Simulation summary

## aluminum nitride, iron interstitial defect, charge +2
r2SCAN results
interatomic separation r(Fe-N) for the 3 N atoms closest to Fe: 2.07 Å
Fe–N stretching force constant for the 3 nearest N neighbors: 6.4 eV/Å²
distance from Fe to each of its 4th through 6th closest N neighbors: 2.15 Å
Fe–N stretching force constant for the 4th to 6th nearest N atoms: 3.3 eV/Å²
interatomic separation r(Fe-Al) for the 3 Al atoms closest to Fe: 2.18 Å
Fe–Al stretching force constant for the 3 nearest Al neighbors: 11.1 eV/Å²

## beta-silicon nitride, iron interstitial defect, charge +1, 3 unpaired electrons
r2SCAN results
interatomic separation r(Fe-N) for the 6 N atoms closest to Fe: 2.44 Å
Fe–N stretching force constant for the 6 nearest N neighbors: 0.2 eV/Å²